Calculated properties

m-zirconia, substitutional Ga on the Zr site, spin-polarized, total moment 2 μB at charge state +1 and 1 μB at charge state 0, not the lowest-energy structure but a metastable one at charge state 0 by HISS (remark: the same atoms are lower as another defect; from an extrapolated curve; such barriers missed their lab check, and real ones can be far lower) -> Marcus-theory energy barrier to electron capture, initial charge +1 1.77 eV
zinc selenide, Zn vacancy defect, M_tot = 1 μ_B at q = -1, M_tot = 0 μ_B at q = -2 by r2SCAN (remark: such barriers missed their lab check, and real ones can be far lower) -> Marcus hole-capture barrier, q = -2 0.29 eV
α-quartz silica (P3_221), complex of substitutional Zr on the Si site and substitutional Zr on the Si site, spin-polarized, total moment 0 μB at charge state 0 and 1 μB at charge state -1, not the lowest-energy structure but a metastable one at charge state 0 by HSE06 (remark: the same atoms are lower as another defect; the pair isn't bound at some charges; from an extrapolated curve; such barriers missed their lab check, and real ones can be far lower) -> Marcus-theory energy barrier to electron capture, initial charge 0 0.11 eV
silicon, complex of an interstitial Cu atom and Ge on a lattice site, M_tot = 0 μ_B at q = +1, M_tot = 1 μ_B at q = 0 by HISS (remark: depends on the cell's size; such barriers missed their lab check, and real ones can be far lower) -> Marcus-theory energy barrier to electron capture, initial charge +1 0.18 eV
β-gallium oxide, complex of a Ga vacancy defect and substitutional S on the O site, on an Ga site with 4 O neighbours (mean 1.84 Å) and an O site with 4 Ga neighbours (mean 2.01 Å), total moment 1 μB at q = +2 and 0 μB at q = +1, metastable geometry at q = +2 and +1 by DD-r2SCAN (remark: it has rearranged away from the named sites; one charge is never the lowest (negative U); the same atoms are lower as another defect; the host also self-traps holes; such barriers missed their lab check, and real ones can be far lower) -> Marcus hole-capture barrier, q = +1 0.19 eV